DFT results

bcc Mo Σ13 (510)[001] symmetric tilt grain boundary containing Au, one solute atom per 0.76 nm²; DFT (PBEsol) (remark: the same calculation in r2SCAN missed its lab check); energy change on moving the solute from a substitutional site in bulk Mo to the most stable segregation site -1.27 eV